First-principles data

We ran MS1 on the tantalum molybdenum aluminum carbide Ta₃Mo₃Al₂C₄ (P3m1, no. 156) and found that its theoretical band gap is 0.0 eV.
When Pd2AgAs (Fm-3m) is calculated with MACE-MPA-0 (machine-learned potential), the lowest zone-centre optic mode frequency (negative when imaginary) is 56.84 cm^-1.
When BiSbOS2 (P4/nmm) is calculated with r2SCAN+D3(BJ) (remark: without LO-TO splitting), the highest optical phonon frequency at Γ is 499 cm^-1.
We ran PET-OMat-S (machine-learned potential) on GaAl3N3As (Pm) (+0.8% uniaxial strain along [100]) and found that its elastic strain energy is 0.579 meV atom⁻¹ and its applied uniaxial stress (σ > 0 for tension) is 1.768 GPa.